Simulation summary

- As2 S2 Se2 Sr1 (P1, No. 1): HSE06 (remark: doubtful: it includes the strain energy of another functional's geometry) mixing energy relative to SrAs$_2$S$_4$ and SrAs$_2$Se$_4$ in the P1 structure -5.906 meV/atom